{"compound": "tetragonal Sr2HfTiO6", "space_group": "P4/mmm", "method": "SevenNet-0+D3(BJ) (machine-learned potential)", "formation energy [eV/atom]": -3.37}
{"compound": "wurtzite CdS(11-20) slab", "space_group": "P6_3mc", "system": "4.1 Å film", "method": "DFT (r2SCAN)", "ionisation energy [eV]": 6.41, "measured": "CdS (P63mc): ionisation energy 7.21 eV"}
{"compound": "cubic CaHfIrZn", "space_group": "F-43m", "method": "DFT-PBEsol", "formation energy [eV/atom]": -0.31}
{"compound": "trigonal Ce2ZrO6", "space_group": "P-3m1", "method": "hybrid DFT (HSE06)", "theoretical minimum direct band gap [eV]": 3.314}
{"compound": "LaB4C2", "space_group": "P4/mmm", "system": "neutral La vacancy, 28-atom cell", "method": "DFT (r2SCAN)", "electronic DOS in a window of about ±0.4 eV centered on the Fermi energy [states/eV per atom]": 0.226}
{"compound": "orthorhombic Sr2Ca2SiGe", "space_group": "Pmn2_1", "system": "Y_Ca center (next to 1 Ge and 3 Si), 1 in 8", "method": "SevenNet-0 (machine-learned potential)", "substitutional energy [eV]": -0.19}
{"compound": "YGa2", "system": "(11-20)-oriented film, about 13 Å thick, with Li for the outermost Ga", "method": "WC", "theoretical bandgap [eV]": 0.00}
{"compound": "monoclinic Ti5VC6(010) slab", "space_group": "C2/m", "system": "4.5 Å film", "method": "DFT-PBEsol", "electronic DOS in a window of about ±0.2 eV centered on the Fermi energy [states/eV per atom]": 0.499}
{"compound": "monoclinic ordered WS1.5Se0.5", "space_group": "Pm", "system": "free-standing 2D crystal, 1 layer", "method": "MACE-MPA-0+D3(BJ) (machine-learned potential)", "cleavage energy [J m-2]": 0.54}
{"compound": "ScIn2AlO6", "space_group": "P-6m2", "system": "F substituting for O (next to 3 Al), 1 in 18", "method": "DFT (r2SCAN)", "unit-cell parameter a [angstrom]": 3.408, "cell length c [angstrom]": 12.05, "mean dopant–neighbour distance over the 3 closest atoms [angstrom]": 2.109, "lattice volume change on a per-atom basis [%]": 2.549}
{"compound": "trigonal Sn2PtSe6", "space_group": "P-3m1", "system": "Hf_Sn center, 1 in 8", "method": "PBE+D3(BJ)", "unit-cell parameter a [angstrom]": 3.821, "cell length c [angstrom]": 16.66, "mean dopant–neighbour distance over the 6 closest atoms [angstrom]": 2.676, "lattice volume change on a per-atom basis [%]": -0.365}
{"compound": "Ti3CoPd2Ge3", "space_group": "Amm2", "method": "PET-OMat-S (machine-learned potential)", "bulk modulus B_0 [GPa]": 150}
{"compound": "tetragonal YAgSb2(100) slab", "space_group": "P4/nmm", "system": "4.3 Å film", "method": "DFT-PBEsol", "surface energy σ [J m-2]": 0.91}
{"compound": "In2SbI", "system": "free-standing 2D crystal", "method": "DFT-PBE", "remark": "doubtful", "ionisation energy [eV]": 4.79}
{"compound": "triclinic Li4Al3GaO8", "space_group": "P1", "method": "SevenNet-l3i5 (machine-learned potential)", "formation energy [eV/atom]": -2.57}
{"compound": "In4AlP2As3", "space_group": "Cm", "method": "PET-OMAD-S (machine-learned potential)", "polycrystalline shear modulus in the Voigt-Reuss-Hill approximation [GPa]": 28.44, "modulus of elasticity (Hill average) [GPa]": 73.82, "ν_H": 0.298, "empirically estimated Vickers hardness [GPa]": 4.294, "v_L (polycrystal) [km s⁻¹]": 4.465, "transverse elastic wave velocity in the polycrystal [km s⁻¹]": 2.396}